Computed values

TePBr (P3m1) by DFT (LDA) -> formation energy -0.26 eV per atom
orthorhombic barium indate by MACE-MPA-0 (machine-learned potential) -> formation energy -2.19 eV per atom
Hf2MoFe (Fm-3m) by DFT-HSE06 -> formation energy 0.26 eV per atom
MgSr2Sb2 (P-3m1) by DFT-PBEsol -> formation energy -0.71 eV per atom
Ca2SF2 (I4/mmm) by SevenNet-l3i5+D3(BJ) (machine-learned potential) -> formation energy -3.26 eV per atom
TaNi2Cu (P4/mmm) by OFR2 -> formation energy -0.11 eV per atom
CoAg4Sn (C2/m) by WC (remark: doubtful: it includes the strain energy of another functional's geometry) -> formation energy 0.22 eV per atom
Cs2SrCaI2Br4 (I4/mmm) by DFT-HSE06 -> formation energy -2.09 eV per atom
RbAg2Cl3 (Immm) by DFT (LDA) -> formation energy -1.05 eV per atom
CaY3Pt4Mg2 (C2) by PET-OMAD-S (machine-learned potential) -> formation energy -0.96 eV per atom
TaTi2MoCo2 (Fmm2) by GAM -> formation energy -0.03 eV per atom
Pd5Al3 (Cmmm) by DFT-r2SCAN -> formation energy -0.81 eV per atom
W5Al (P4/mmm) by DFT-HSE06 (remark: doubtful: it includes the strain energy of another functional's geometry) -> formation energy 0.12 eV per atom
MgHfPdIn (F-43m) by PET-MAD-S 1.6 (machine-learned potential) -> formation energy -0.38 eV per atom
HfNbCS (P-6m2) by vdW-DF2 -> formation energy -1.09 eV per atom
Ag2CdGeS3Se (Cm) by BEEF-vdW -> formation energy -0.36 eV per atom
InAsO4 (indium(III) arsenate) (Cmcm) by WC -> formation energy -1.27 eV per atom; vs experiment: InAsO4 (phase not stated): formation enthalpy -233.8 kcal/mol, or -1.69 eV/atom (298 K)
Zn3AsBr3 (Pm) by AM05 (remark: doubtful: it includes the strain energy of another functional's geometry) -> formation energy -0.62 eV per atom
CaAgAs (F-43m) by PET-OMat-S (machine-learned potential) -> formation energy -0.58 eV per atom
Li4Rh4PbSi3 (I4mm) by PET-MAD-S 1.6 (machine-learned potential) -> formation energy -0.58 eV per atom
AlIn2GaO4F4 (Cm) by DFT-HSE06 -> formation energy -2.32 eV per atom
GaPOS3 (P1) by SevenNet-0 (machine-learned potential) -> formation energy -0.82 eV per atom
Mo2AlRh (Cmmm) by PET-OMat-S (machine-learned potential) -> formation energy -0.19 eV per atom
LaBiAl2O6 (R3) by WC (remark: doubtful: it includes the strain energy of another functional's geometry) -> formation energy -2.77 eV per atom
CsBeP (P-6m2) by DFT-r2SCAN -> formation energy -0.46 eV per atom
Lu3InS (Pm-3m) by DFT-HSE06 (remark: doubtful: it includes the strain energy of another functional's geometry) -> formation energy -0.88 eV per atom
ZrPd2Zn (P6_3/mmc) by GAM -> formation energy -0.37 eV per atom
InAl3N3As (R3m) by PET-OMat-S (machine-learned potential) -> formation energy -0.55 eV per atom
Au2ZnSiS4 (Pmn2_1) by DFT-PBEsol -> formation energy -0.37 eV per atom
SrN3Br (P21/m) by DFT-r2SCAN -> formation energy -0.92 eV per atom
SrAgCuSi2 (I-4m2) by DFT-HSE06 -> formation energy -0.28 eV per atom
PbGeP2 (I-42d) by DFT (LDA) (remark: doubtful: it includes the strain energy of another functional's geometry) -> formation energy 0.14 eV per atom